[HSE06 on r2SCAN geometries] reduced-density amorphous InGaZnO4 (ρ = 4.75 g cm⁻³), In atom (with a share of the trapped electrons; neighbours O at 2.15, 2.18 and 2.19 Å; nearest metal Ga at 2.77 Å; 1.6 Å from the defect) at an O vacancy (charge 0; the missing O was bonded to 1 In and 1 Ga; nearest metals In at 1.6 Å, Ga at 1.6 Å, In at 3.2 Å, Zn at 3.6 Å and Ga at 3.8 Å) (remark: such values missed their lab check, which had only other elements; a learned potential made the glass): ¹¹⁵In quadrupolar coupling constant C_Q = -333 MHz, electric-field-gradient (EFG) asymmetry η = 0.66